First-principles data

[DFT (PBEsol)] body-centered cubic gold: lattice constant a = 3.240 Å, density = 19.23 g/cm³, mean distance to the nearest neighbour = 2.806 Å, shortest distance between two atoms = 2.806 Å [measured: Au (fc cubic, Fm-3m): density 19.3 g/cm³ (293 K)]
[DFT (PBE)] fcc copper: lattice constant a = 3.632 Å [measured: a = 3.61 Å (cubic)]
[DFT (PBEsol)] TiTaGeSi₃ (space group No. 5): lattice constant a = 4.819 Å, lattice constant b = 8.325 Å, lattice constant c = 4.945 Å, density = 7.387 g/cm³, mean distance to the nearest neighbour = 2.555 Å, mean distance from Ta to its 10 nearest neighbours = 2.705 Å
[DFT (PBEsol)] CdHgTe₂ (cadmium mercury telluride) (space group No. 156): lattice constant a = 4.597 Å, lattice constant c = 7.536 Å, density = 6.841 g/cm³, mean distance to the nearest neighbour = 2.817 Å, mean distance from Te to its 4 nearest neighbours = 2.819 Å
[DFT (PBEsol)] In2AlN3 (space group P3m1), Pb substituting for Al (site 2 of 2), 1 in 6: lattice constant a = 3.436 Å, lattice constant c = 16.65 Å, mean distance from the doped site to its 4 nearest neighbours = 2.365 Å, change in volume per atom = 2.963 %
[r2SCAN meta-GGA] intermetallic Zr₂Rh (space group No. 140), substitutional Ni impurity at the Rh site (Ni_Rh), on 1 of 8 sublattice sites: lattice constant a = 6.498 Å, lattice constant c = 5.581 Å, mean distance from the doped site to its 10 nearest neighbours = 2.760 Å, change in volume per atom = -1.106 %
[PBE+D3(BJ)] NbS2 (space group P63/mmc): lattice constant a = 3.301 Å, lattice constant c = 11.50 Å [measured: a = 3.31, c = 11.89 Å (2H)]
[DFT (PBE)] GeSi3 (space group Fmm2), P substituting for Si (next to 1 Ge and 3 Si), 16.7% P: lattice constant a = 3.846 Å, lattice constant b = 9.527 Å, lattice constant c = 9.692 Å, mean distance from the doped site to its 4 nearest neighbours = 2.379 Å, change in volume per atom = -1.359 %